Computed values

GdCsSiS4 [P2_12_12_1, no. 19] by HSE06 -> calculated energy band gap 3.89 eV
tantalum oxide phosphate (TaO(PO4)) [Pnma, no. 62] by GW (G₀W₀@r2SCAN) -> calculated energy band gap 5.42 eV
C4H7AsO2S2 [Fdd2, no. 43] by HSE06 -> calculated energy band gap 4.36 eV
ordered Hf0.5Ti0.5Ag2 [P4/mmm, no. 123] by r2SCAN -> calculated energy band gap 0.00 eV